With BEEF-vdW, we obtain for SnInRu (space group P4/mbm) (remark: doubtful: it includes the strain energy of another functional's geometry) a ΔEf of -0.03 eV atom⁻¹.
With r2SCAN meta-GGA, we obtain for a two-dimensional (2D) nanosheet of SnGaBiTe (space group R3m) (1 layer) (remark: doubtful: it includes the strain energy of another functional's geometry) a ΔEf of -0.13 eV atom⁻¹.
With r2SCAN+D3(BJ), we obtain for a two-dimensional (2D) nanosheet of ScTe₃ (space group Cmcm) (1 layer) a ΔEf of -0.77 eV atom⁻¹.
Calculations on AlKS₂ (space group C2/c) with GGA-PBEsol yield a ΔEf of -1.29 eV atom⁻¹.
Calculations on Au₂Nb₅Zr (space group P4̄m2) with DFT-LDA (remark: doubtful: it includes the strain energy of another functional's geometry) yield a ΔEf of -0.17 eV atom⁻¹.
With HSE06 hybrid DFT, we obtain for GaTl₂LiF₆ (space group P3̄m1) a ΔEf of -2.47 eV atom⁻¹.
Calculations on CoMgLi₂F₆ (space group R3) with HSE06 hybrid DFT yield a ΔEf of -3.09 eV atom⁻¹.
With GGA-PBEsol, we obtain for ScSbTe₃ (space group Pnma) a ΔEf of -0.64 eV atom⁻¹.
Calculations on PtTa2Se6 (space group C2/m) with optB88-vdW (remark: doubtful: it includes the strain energy of another functional's geometry) yield a ΔEf of -0.68 eV atom⁻¹.
With GGA-PBEsol, we obtain for CuBa₂F₆ (space group Cmce) a ΔEf of -3.11 eV atom⁻¹.
With GGA-PBEsol, we obtain for Nb₃Hf₄C₇ (space group C2/m) a ΔEf of -0.89 eV atom⁻¹.
With r2SCAN meta-GGA, we obtain for GaAl₄P₃As₂ (space group Cm) a ΔEf of -0.66 eV atom⁻¹.
Calculations on Ag₄Cu₄Rh (space group I4/mmm) with GGA-PBEsol yield a ΔEf of 0.15 eV atom⁻¹.
Calculations on TaScN₂O (space group Ima2) with MACE-MPA-0 (machine-learned potential) (remark: doubtful) yield a ΔEf of -1.93 eV atom⁻¹.
Calculations on Mg2GeO4 (space group P-3m1) with DFT-LDA yield a ΔEf of -2.63 eV atom⁻¹.
Calculations on Ag₃CuBa₂O₄ (space group C2/m) with GGA-PBEsol yield a ΔEf of -1.19 eV atom⁻¹.